DFT results

Calculations on Zn2SiO4 (P-3m1) with rSCAN (remark: doubtful: it includes the strain energy of another functional's geometry) yield an energy of formation of -2.17 eV/atom. When Zn2SiO4 (R-3) is measured, the formation enthalpy is -1636.7 kJ/mol (298 K).
Calculations on RhCoAs2S2 (P2_1) with r2SCAN meta-GGA yield an energy of formation of -0.61 eV/atom.
Calculations on PdCa6Sb2 (P-62m) with r2SCAN meta-GGA yield an energy of formation of -0.83 eV/atom.
With HSE06 hybrid DFT, we obtain for PbSnPd2F12 (R-3m) an energy of formation of -1.73 eV/atom.
With r2SCAN meta-GGA, we obtain for AlGa8Pd6 (R-3) an energy of formation of -0.58 eV/atom.
With DFT-LDA, we obtain for Zn2AgCu3Sr4 (Cm) an energy of formation of -0.10 eV/atom.
With DFT (PBEsol), we obtain for Ti6Pb2O (P-3m1) an energy of formation of -0.76 eV/atom.
With HSE06+D3(BJ), we obtain for VHfS2Se2 (Cm) (remark: doubtful: it includes the strain energy of another functional's geometry) an energy of formation of -1.28 eV/atom.
With HSE06 hybrid DFT, we obtain for Cu2AgRu (P3m1) (remark: doubtful: it includes the strain energy of another functional's geometry) an energy of formation of 0.28 eV/atom.
Calculations on GdKTe2 (R-3m) with SevenNet-0+D3(BJ) (machine-learned potential) yield an energy of formation of -1.44 eV/atom.
With DFT (PBEsol), we obtain for Ga3Rh4Sc (R-3m) an energy of formation of -0.86 eV/atom.
With optB86b-vdW, we obtain for TiGe (Cmcm) (remark: doubtful: it includes the strain energy of another functional's geometry) an energy of formation of -0.61 eV/atom.
With N12, we obtain for Hg3ZnTe4 (R3m) (remark: doubtful: it includes the strain energy of another functional's geometry) an energy of formation of -0.20 eV/atom.
With N12, we obtain for Nb3CN2 (P-62m) (remark: doubtful: it includes the strain energy of another functional's geometry) an energy of formation of -0.84 eV/atom.
Calculations on Zn2BeSSe2 (Imm2) with r2SCAN meta-GGA yield an energy of formation of -0.90 eV/atom.
With optPBE-vdW, we obtain for AlFeMgO4 (Imma) (remark: not the ground state) an energy of formation of -2.54 eV/atom.